DFT results

## bare cubic TaN(100), distorted, surface Ta atom (bonded to H and 5 N; 0.6 Å below the adsorbate-free surface's top heavy atom; one of 3 alike) beside intact adsorbed trisilylamine, coverage 0.65 per nm²
r2SCAN ΔSCF on r2SCAN+rVV10 geometries results
remark: its lab check passed, but had no case like this; the thin slab distorts; the surface is metastable, as it has a lower form; the slab is probably too thin, so it may be 0.4 eV off; at best metastable, as a reacted form is lower; a bond of the surface opens
core-level Ta 4f7/2 binding-energy shift (relative to the substrate's own line): -0.32 eV
initial-state part of the Ta 4f7/2 shift (relative to the substrate's own line): -0.47 eV
final-state (screening) part of the Ta 4f7/2 shift (relative to the substrate's own line): 0.15 eV